| crystal | symmetry | theory | formation energy [eV atom⁻¹] | measured |
|---|---|---|---|---|
| hexagonal CoO | - | r²SCAN+U | -1.2 | CoO (cubic, Fm-3m): formation enthalpy = -239.3 kJ/mol (298 K) |
| V3HfO6 | R3, no. 146 | r2SCAN meta-GGA | -2.9 | - |
| HfCa4N4 | P-1, no. 2 | r2SCAN meta-GGA | -1.4 | - |
| Mo2CrCuO8 | P-1, no. 2 | r²SCAN+U | -1.8 | - |